wurtzite ZnO with Ca on 25% of the cation sites, (0001) film at +3% biaxial strain, one quasi-random Zn36Ca12O48 cell; r2SCAN+rVV10 (remark: not checked against measurements); electromechanical coupling coefficient k_t²: 27.1 %
monoclinic ZrO₂, Sc-Nb pair (Sc_Zr–Nb_Zr), charge +1, spin 1/2, about C1 symmetry, nucleus: Zr with 7 O at 2.04 to 2.27 Å, 2.18 Å from the atom with the most spin; HSE06 hybrid DFT (remark: a lower, rearranged state exists); site spin magnetisation (Voronoi-cell integration): -0.012 electrons; atomic s spin population ρs (PAW sphere): -0.003 electrons; net p-electron spin within the atom's projector augmented-wave sphere: -0.001 electrons; d-orbital spin population in the atom's PAW sphere: -0.010 electrons
hexagonal MoTe₂, B-for-Mo substitution; DD-RSH-CAM (remark: this charge state isn't settled); shortest B–Te bond length, q = 0: 2.24 Å; Δr(B) from the lattice site, q = 0: 0.98 Å; shortest B–Te bond length, q = -1: 2.24 Å; Δr(B) from the lattice site, q = -1: 0.95 Å; shortest B–Te bond length, q = -2: 2.23 Å; Δr(B) from the lattice site, q = -2: 0.89 Å
the aqueous oxidation of the Si-Si bond of SiH(SiH3)(OH)-SiH3 (a cluster model of silicon) by H2O2 with HCl, 3 further explicit waters, etchant at 1 mol/L, its parts already together, multistep oxidation; r2SCAN-D4/SMD//B3LYP-D4 (remark: this method missed its lab check; the change with temperature is unreliable); log₁₀(k_TST/s⁻¹) per bond (80 °C, [preassociated etchant] = 1 M): 0.5
AlN(10-10), with one F on each top Al and one H on each top N, etch step *Al + *NH2 + HCl(g) → *Al-Cl + NH3(g) (HCl turning NH2 into NH3; once the site has reacted with 1 HCl), 0.93 nm² cell; HSE06-D3(BJ)//r2SCAN+rVV10 (remark: not checked against measurements; includes the relief of any strain from the step before); overall reaction energy (isolated reactants to isolated products): -0.43 eV; reaction energy before product desorption (relative to isolated reactants): -0.23 eV
reaction Al(CH3CH(CH2)CH3)(iPr-amd)* → Al(CH3CH(CH2)CH3)* + iPr-amd* on Al/Cu-terminated θ-CuAl2(101), iPr-amd: N,N'-diisopropylacetamidinate; optB88-vdW//rev-vdW-DF2 (remark: this method puts whole depositions too far uphill); reaction energy for separately adsorbed reactants and products: 0.53 eV
rupture of the silicon-silicon bond in SiH(OSiH₃)₂-SiH₃ (a molecular model of native oxide on Si) on attack by the NH₂O⁻ ion in water, with 3 extra explicit water molecules and 1 M etchant, via an associative route; B3LYP-D4/C-PCM (remark: this method missed its lab check); Gibbs free energy at 25 °C of the upper point relative to the lower point (points taken from the ωB97M-V barrier): 21.2 kJ/mol
hexagonal La₂O₃, Sr-F pair (Sr_La–F_O), charge state 0, at the O site with 6 La neighbors at 2.73 Å; r2SCAN meta-GGA; Bader charge of one O atom 3.8 Å from the defect center: -1.38 e; avg. Bader charge (2 O sites, 4.1 Å from defect center): -1.37 e; Bader charge of one La atom 4.2 Å from the defect center: 2.09 e; avg. Bader charge (2 O sites, 5.4 Å from defect center): -1.36 e; Bader charge of one O atom 6.4 Å from the defect center: -1.36 e
SiOCN (amorphous, 11 at% H, model formula Si₄₀O₄₀N₁₈C₁₀H₁₄), reaction Si-O + H2S → Si-SH + H-O of one molecule with one Si-O bond, for one 1.61 Å bond taken as typical, with O (2-fold coordinated by Si, bond angle 152°) displaced from the attacked Si (coordinated to 2 O, 1 N and 1 C); transition-state theory on r2SCAN+rVV10 (remark: not checked against measurements; the glass is a bond-switching model; the attacked bond doesn't fully break; no tunnelling or back reaction); log10 of the attempt frequency in s⁻¹ at 25 °C, including the zero-point energy factor: 12.2; log10 rate coefficient (s⁻¹, molecule already at the bond, 400 °C): -2.2; base-10 logarithm of the per-bond reaction rate in s⁻¹ under equilibrium with the gas phase (p = 1 bar, T = 400 °C): -14.2; log10 of the attempt frequency in s⁻¹ at 400 °C, including the zero-point energy factor: 12.4; log10 rate coefficient (s⁻¹, molecule already at the bond, 900 °C): 4.1; base-10 logarithm of the per-bond reaction rate in s⁻¹ under equilibrium with the gas phase (p = 1 bar, T = 900 °C): -6.0
an O vacancy with added S near the interface of amorphous Al2O3 on amorphous InGaZnO4, 0.2 Å into the amorphous InGaZnO4 from interface 1; HSE06 hybrid DFT (remark: one site in one model; a metastable level; its depth differs with its charge; this method missed its lab check); thermodynamic charge-state transition energy (+3/+2) measured from the valence band top of amorphous InGaZnO₄: 1.26 eV
amorphous In-Zn oxide (In:Zn = 1:3), O atom (bonded to 1 In and 2 Zn; 1.86 Å from the defect) at an O vacancy holding two H (charge +2; as one H on metal and a hydroxyl; the missing O was bonded to 4 Zn; nearest metals Zn at 1.9 Å, Zn at 1.9 Å, Zn at 2.1 Å, Zn at 3.2 Å and Zn at 3.4 Å); r2SCAN meta-GGA (remark: such values missed their lab check; a learned potential made the glass); ¹⁷O C_Q: 4.27 MHz; quadrupolar asymmetry: 0.43
ordered Mg₀.₇₅Cd₀.₂₅Te (P-43m, #215), W-for-Mg substitution, ordered phase of the alloy; r2SCAN+rVV10 with HSE06 band edges (remark: a further charge may be stable); q_max (stable charge states): 2 e; lowest thermodynamically stable charge state: -1 e
InN, Au-for-In substitution; DD-RSH-CAM (remark: this method missed its lab check); q_max (stable charge states): 2 e; lowest thermodynamically stable charge state: 0.00 e
breaking of the Si-N bond by H₂F₃⁻(aq) in SiN_x modeled as the cluster SiF₃-NHSiH₃, 3 extra explicit H2O, [etchant] = 1 M, second alternative to the lowest path found, associative; ωB97M-V/SMD//B3LYP-D4 (remark: this method missed its lab check; rough, as a constrained structure stands in for a saddle; ωB97M-V's Si-N barriers are far below those from measured etch rates); overall free-energy barrier ΔG‡ (25 °C, largest climb from the reactants or any earlier minimum): 38.6 kJ/mol
amorphous silicon oxycarbide with 9% C and no H (modelled as Si42C10O64), reaction Si-C + HCl → Si-Cl + H-C of one molecule with one Si-C bond, at one 1.97 Å bond picked for a low transition state, with the attacked Si bonded to 2 O and 2 C, and the leaving C to 4 Si at angles of 84°, 104° and 129° to the bond; r2SCAN+rVV10 (remark: this method missed its lab check on reaction energies; the glass is a bond-switching model); ΔEr with respect to the isolated gas molecule and the empty glass host (exothermic if < 0): 0.26 eV
SiCl₃CH₂CHCH₂ adsorbate on a Ni/Si-terminated NiSi(010) slab (bulk axes b < a < c); optB88-vdW//rev-vdW-DF2 (remark: the same calculation in rev-vdW-DF2 missed its lab check on binding energies); harmonic-oscillator adsorption free energy at 10 Pa, 200 °C: -0.58 eV; harmonic-oscillator adsorption free energy at 10 Pa, 300 °C: -0.27 eV; harmonic-oscillator adsorption free energy at 10 Pa, 400 °C: 0.04 eV
Cu (Fm-3m, #225), triangle-shaped copper nanoisland containing 10 atoms on the (111) terrace, non-reconstructed, single atomic layer continuing the substrate stacking, 6×6 surface unit cell, B-step terminated (triangular microfacets); DFT (PBEsol); relaxation-induced stabilization energy: 0.25 eV; avg. in-island bond length ⟨d⟩: 2.466 Å; mean height relative to the bare terrace: 1.95 Å
H_i close to the Ge(001)–GeO₂ boundary, distance to interface 2 = 0.3 Å, in a-GeO₂, CN(O) = 1 at q = +1, CN(O) = 1 at q = -1; HISS (remark: one site in one model; includes a wider rearrangement of the stack; the H stays a proton, with its electrons on the stack's own atoms; the same calculation in HSE06 missed its lab check); disproportionation energy U_eff for 2 D^q → D^(q+1) + D^(q−1), q = 0: -0.21 eV
the reaction HBr* → Br* + H* on Al-terminated Al3Ti(110) precovered with 8.6 Br per nm², 1.4 nm² cell; RPBE//rev-vdW-DF2 (remark: the surface itself rearranges; the layer rearranges into a lower form than its reference; the layer has a lower arrangement that the search missed; counts from the reactant's rearranged layer; may include a further rebuilding of the surface); Ea from the adsorbed reactant: 1.52 eV
α-Al₂O₃ (R-3c, #167), Zn-Ca pair (Zn_Al–Ca_Al), charge -1, spin 1/2, about C1 symmetry, nucleus: O with 4 Al at 1.85 to 1.98 Å, 2.58 Å from the atom with the most spin; HSE06 hybrid DFT; oxygen-17 hyperfine interaction tensor eigenvalue closest to zero: 0.80 MHz; ¹⁷O HFC principal value Aii (second largest in magnitude): 0.84 MHz; ¹⁷O HFC principal value Aii (greatest in magnitude): -13.8 MHz; core-polarization contribution to the ¹⁷O isotropic hyperfine coupling constant: 3.85 MHz
fluorite CaF₂, H-La pair (Hᵢ–La_Ca), charge 0, atom: Ca with 8 F at 2.34 to 2.42 Å, 2.7 Å from the defect; HSE06 ΔSCF on r2SCAN geometries (remark: such values missed their lab check, which had only other elements); change in calcium 2p binding energy from its perfect-crystal value: -0.15 eV
O vacancy in amorphous In–Ga–Zn–O with a cation ratio In:Ga:Zn of 1:3:6, structure 7, 154 atoms per cell; DD-PBE0 + transition-state theory with r2SCAN prefactors (remark: a learned potential made the glass; not checked against measurements; corrected for the glass's own relaxation); log₁₀ D_eff (cm² s⁻¹) at 100 °C, accounting for trapping in charge state 0, with the Fermi level at the conduction-band minimum: -45.3
amorphous In-Ga oxide (In:Ga = 2:1), O atom (bonded to 3 In and 1 Ga; 3.50 Å from the defect) at interstitial H (charge -1; as a hydroxyl; nearest metals In at 2.4 Å, Ga at 2.4 Å, In at 2.6 Å, In at 2.6 Å and In at 3.1 Å); HSE06 on r2SCAN geometries (remark: such values missed their lab check; a learned potential made the glass; metals trap two of the electrons, and in HSE06 such forms are almost never as stable as charge +1; includes a lasting rearrangement of the glass); ¹⁷O C_Q: 1.98 MHz
the transition state in the aqueous cleavage of the Ge-Si bond of GeH2(SiH3)-SiH3 (a cluster model of SiGe) by HF2⁻, 2 further explicit waters, etchant at 1 mol/L, direct path with no adduct; at this point: Ge-F forms, Ge-Si breaks and H transfer; B3LYP-D4/C-PCM; r(Ge–Si_leaving): 3.281 Å; absolute value of the imaginary frequency: 376 cm-1; Ge···F distance for the bond being formed: 1.872 Å; angle θ between the incipient bond and the bond to the leaving group (LG): 168 deg
interstitial oxygen close to the interface of o-Hf₀.₅Zr₀.₅O₂(100) with amorphous SiO₂, 0.5 Å into the amorphous SiO2 from interface 2, bonded to 1 O + 1 Zr at charge 0, bonded to 1 Hf + 1 Si + 1 Zr at charge -2, Fermi level at the VBM of orthorhombic Hf0.5Zr0.5O2, against O2 molecules; HSE06 hybrid DFT (remark: one site in one model; not checked against measurements); ΔHf (q = 0): 2.05 eV; ΔHf (q = -2): 5.38 eV
the gas-phase ligand exchange WH2F4 + BH3 → WH3F3 + BH2F; PW6B95-D3(BJ)//ωB97X-D3(BJ) (remark: not checked against measurements); enthalpy change of the reaction at 298 K: -65.0 kJ/mol
α-cristobalite SiO2(101) with 4.9 single silanols per nm², band of the O-C stretch of CH2 bonded to C and O (mixed with the skeletal bend at CH2 bonded to C and O; rock of CH2 bonded to C and O; the lower in wavenumber of 2 such; one mode per cell) at the reacting site after the step O-HfCl3* + glycol → O-HfCl2(OCH2CH2OH)* + HCl (earlier: HfCl4 binds at O-H and loses Cl as HCl), 1.6 nm² cell; r2SCAN+rVV10 (remark: the product may have lower forms); average length of the stretching bonds: 1.450 Å; k∥ (Cartesian, interatomic, along the bond): 16.7 eV/Å²; weight of the assigned motion in the band: 33 %
TaSi₂ (P6₂22, #180), C40, tension ∥ [0001], all other σij = 0; r2SCAN meta-GGA (remark: past the first instability in r2SCAN); volume change at 17.5% tensile strain: 11.4 %; volume change at 20% tensile strain: 13.0 %; volume change at 22.5% tensile strain: 14.6 %; volume change at 25% tensile strain: 16.4 %
β-Si3N4(0001) with 6.0 NH2 and 6.0 NH per nm², band of the C-H stretch of CH bonded to two C and Ru (4 modes per cell) at the reacting site after the step N-H* + Ru(EtCp)(dmpd) → N-Ru(EtCp)* + Hdmpd (dmpd = 2,4-dimethylpentadienyl), 1.5 nm² cell; DFT (PBEsol) (remark: the product may have lower forms); average length of the stretching bonds: 1.093 Å
4H-SiC (P6₃mc, #186), Co in an interstitial position, 4H, q = -1; r2SCAN meta-GGA (remark: such values missed their lab check; the frozen core may make Si's shifts 10 to 20% too large); ΔEB(Si 2p) relative to the perfect crystal (initial state, mean of 6 atoms 2.2 Å from the defect centre): -0.39 eV; ΔEB(Si 2p) relative to the perfect crystal (initial state, mean of 4 atoms 3.8 Å from the defect centre): -0.48 eV
Mo(110) slab with a p(2×1) array of O adatoms in threefold-coordinated hollows (½ monolayer), F atom (bonded to C) of intact adsorbed CF2, 0.89 nm⁻² coverage; PBEsol ΔSCF on r2SCAN+rVV10 geometries (remark: its lab check passed, but had no case like this); F 1s core-level binding energy relative to EF (calibrated against one experimental peak): 685.71 eV
single Ti adatom on the Rh(110) surface; transition-state theory on RPBE with PBEsol's prefactor (remark: the same calculation in r2SCAN+rVV10 missed its lab check on barriers; the adatom is metastable, as it's lower once it enters or rearranges the surface; the prefactor is assumed, and may be tenfold off); Γex per path for adatom exchange with a surface atom at 25 °C: 2e+08 s⁻¹; Γex per path for adatom exchange with a surface atom at 100 °C: 1.2e+09 s⁻¹; Γex per path for adatom exchange with a surface atom at 250 °C: 9.4e+09 s⁻¹; Γex per path for adatom exchange with a surface atom at 400 °C: 2.9e+10 s⁻¹